MACE-MPA-0 (machine-learned potential) run on Sc3NO3 in P21/m finished: formation energy from the elements = -3.1 eV atom⁻¹
hybrid DFT (HSE06) run on NiCuTe in F-43m (remark: doubtful: it includes the strain energy of another functional's geometry) finished: formation energy from the elements = -0.2 eV atom⁻¹
MACE-MPA-0 (machine-learned potential) run on KNaZnO2 in C2/c finished: formation energy from the elements = -1.5 eV atom⁻¹
MACE-MPA-0 (machine-learned potential) run on Hf2VPt in P4/mmm finished: formation energy from the elements = -0.5 eV atom⁻¹